crystal, case, functional, result
TS of the silylation SnCl4(g) + SiH2Cl2(g) → Sn(SiHCl2)Cl3(g) + HCl(g), singlet path, ωB97X-D3(BJ), r(Sn–Cl) for the bond being broken 2.60 Å; Mayer bond order (MBO) of the Sn–Cl bond being broken 0.58; r(H–Si) for the bond being broken 1.82 Å; Mayer bond order (MBO) of the H–Si bond being broken 0.33; Sn-Si distance (forming bond) 2.83 Å; Sn–Si Mayer bond order (forming bond) 0.48
gaseous SnClI3⁺, "doublet, cation of: chlorotriiodotin", ωB97X-D3(BJ), Sn–Cl distance 2.253 Å; minimum center–ligand bond length r(Sn–I) 2.557 Å; maximum centre-to-ligand Sn–I distance 2.671 Å; minimum Cl-Sn-I angle 111 degrees; ∠(Cl–Sn–I)_max 118 degrees; minimum I-Sn-I angle 74 degrees
the transition state of the gas-phase silylation SnCl4 + SiH4 → Sn(SiH3)Cl3 + HCl, singlet path, ωB97X-D3(BJ), r(Sn–Cl) for the bond being broken 2.61 Å; Mayer bond order (MBO) of the Sn–Cl bond being broken 0.57; r(H–Si) for the bond being broken 1.79 Å; Mayer bond order (MBO) of the H–Si bond being broken 0.36; Sn-Si distance (forming bond) 2.79 Å; Sn–Si Mayer bond order (forming bond) 0.53
gaseous SnCl, name: tin monochloride, ωB97X-D3(BJ), Sn–Cl distance 2.356 Å
gaseous SnCl3(OSiH3), -, PBE0-D3(BJ), Sn-Cl bond length (central atom to ligand) 2.289 Å; Sn-O bond length (central atom to ligand) 1.920 Å; intrinsic atomic orbital partial charge on the central tin 1.46 e; Q_Bader of the central Sn 2.20 e
gaseous SnCl3, name: tin trichloride, ωB97X-D3(BJ), centre-to-ligand Sn–Cl distance 2.315 Å; angle subtended at Sn by two Cl atoms 107 degrees
gaseous SnCl2(py)⁺, "doublet, cation of: dichloro(pyridine)tin", ωB97X-D3(BJ), centre-to-ligand Sn–Cl distance 2.286 Å; Sn–N distance 2.178 Å; angle subtended at Sn by two Cl atoms 114 degrees; Cl–Sn–N angle 100 degrees
gas-phase ligand exchange between SnCl4 and SiH2Cl2 to form SnHCl3 and SiHCl3, -, ωB97X-D3(BJ), "d(Sn-Cl) for the reacting bond of reactant 1 2.28 Å; Mayer bond order of the first reactant's reacting tin–chlorine bond 1.04; q(Sn) (Hirshfeld, reactant 1) 0.56 e; Si–H bond length (reacting bond, second reactant) 1.47 Å; Mayer bond order of the reacting Si-H bond in the second reactant 0.94; Hirshfeld charge on Si in the second reactant 0.35 e"
gaseous SnCl2, name: tin dichloride, ωB97X-D3(BJ), centre-to-ligand Sn–Cl distance 2.349 Å; angle subtended at Sn by two Cl atoms 98 degrees
gaseous SnClBr⁺, "doublet, cation of: bromochlorotin", ωB97X-D3(BJ), Sn–Cl distance 2.255 Å; Sn–Br distance 2.402 Å; Br–Sn–Cl angle 120 degrees
gaseous SnClI2⁻, "singlet, anion of: chlorodiiodotin", ωB97X-D3(BJ), Sn–Cl distance 2.443 Å; centre-to-ligand Sn–I distance 2.788 Å; minimum Cl-Sn-I angle 96 degrees; ∠(Cl–Sn–I)_max 97 degrees; angle subtended at Sn by two I atoms 97 degrees
complex of SnHCl3 with Al(CH3)2Cl formed when SnCl4 and AlH(CH3)2 exchange ligands in the gas phase, singlet, ωB97X-D3(BJ), r(Sn–Cl) of the scissile bond 2.85 Å; bond order (Mayer) of the Sn–Cl bond broken on going from reactants to products 0.33; r(Al–H) of the scissile bond 3.79 Å; bond order (Mayer) of the Al–H bond broken on going from reactants to products 0.00; d(Sn–H) for the bond formed by the reaction 1.68 Å; Mayer bond order of the new Sn–H bond made by the reaction 0.91
initial complex of SnCl2 with Al(CH3)3 on the gas-phase ligand-exchange pathway to Sn(CH3)Cl + Al(CH3)2Cl, singlet, ωB97X-D3(BJ), r(Sn–Cl) of the scissile bond 2.35 Å; bond order (Mayer) of the Sn–Cl bond broken on going from reactants to products 0.98; r(Al–C) of the scissile bond 2.00 Å; bond order (Mayer) of the Al–C bond broken on going from reactants to products 0.89; d(Sn–C) for the bond formed by the reaction 2.81 Å; Mayer bond order of the new Sn–C bond made by the reaction 0.24
activated complex of the insertion SnCl4(g) + SiCl2(g) → Sn(SiCl3)Cl3(g), singlet path, ωB97X-D3(BJ), r(Sn–Cl) for the bond being broken 2.41 Å; Mayer bond order (MBO) of the Sn–Cl bond being broken 0.73; Sn-Si distance (forming bond) 2.74 Å; Sn–Si Mayer bond order (forming bond) 0.57; Si-Cl distance (forming bond) 2.72 Å; Si–Cl Mayer bond order (forming bond) 0.38
gaseous SnCl2(NMe3), name: dichloro(trimethylamine)tin, ωB97X-D3(BJ), centre-to-ligand Sn–Cl distance 2.400 Å; Sn–N distance 2.368 Å; angle subtended at Sn by two Cl atoms 98 degrees; Cl–Sn–N angle 89 degrees
gaseous SnCl3(NCO), -, PBE0-D3(BJ), Sn-Cl bond length (central atom to ligand) 2.293 Å; Sn-N bond length (central atom to ligand) 1.987 Å; intrinsic atomic orbital partial charge on the central tin 1.42 e; Q_Bader of the central Sn 2.16 e
gaseous SnCl2(PMe3), -, PBE0-D3(BJ), Sn-Cl bond length (central atom to ligand) 2.440 Å; Sn-P bond length (central atom to ligand) 2.698 Å; intrinsic atomic orbital partial charge on the central tin 0.53 e; Q_Bader of the central Sn 1.07 e
gaseous SnCl(NH2)⁺, "doublet, cation of: amidochlorotin", ωB97X-D3(BJ), Sn–Cl distance 2.291 Å; Sn–N distance 2.369 Å; Cl–Sn–N angle 86 degrees
"SnCl2 + SiH4 → Sn(SiH3)Cl + HCl (silylation, gas phase)", -, ωB97X-D3(BJ), "d(Sn-Cl) for the reacting bond of reactant 1 2.35 Å; Mayer bond order of the first reactant's reacting tin–chlorine bond 1.01; q(Sn) (Hirshfeld, reactant 1) 0.49 e; H–Si bond length (reacting bond, second reactant) 1.48 Å; Mayer bond order of the reacting H-Si bond in the second reactant 0.96"
gaseous SnCl2(NHMe2)⁺, "doublet, cation of: dichloro(dimethylamine)tin", ωB97X-D3(BJ), centre-to-ligand Sn–Cl distance 2.284 Å; Sn–N distance 2.217 Å; angle subtended at Sn by two Cl atoms 114 degrees; minimum Cl-Sn-N angle 98 degrees; ∠(Cl–Sn–N)_max 99 degrees
gaseous SnCl2(NMe2)2, name: dichlorobis(dimethylamido)tin, ωB97X-D3(BJ), centre-to-ligand Sn–Cl distance 2.314 Å; centre-to-ligand Sn–N distance 1.984 Å; angle subtended at Sn by two Cl atoms 106 degrees; minimum Cl-Sn-N angle 107 degrees; ∠(Cl–Sn–N)_max 114 degrees; angle subtended at Sn by two N atoms 109 degrees
gaseous SnClI⁻, "doublet, anion of: chloroiodotin", ωB97X-D3(BJ), Sn–Cl distance 2.475 Å; Sn–I distance 2.809 Å; Cl–Sn–I angle 97 degrees
gaseous SnCl(NMe2)⁻, "doublet, anion of: chloro(dimethylamido)tin", ωB97X-D3(BJ), Sn–Cl distance 2.542 Å; Sn–N distance 2.107 Å; Cl–Sn–N angle 94 degrees
gaseous SnCl4(NHMe2), -, PBE0-D3(BJ), Sn-Cl bond length (central atom to ligand) 2.338 Å; Sn-N bond length (central atom to ligand) 2.351 Å; intrinsic atomic orbital partial charge on the central tin 1.28 e; Q_Bader of the central Sn 2.11 e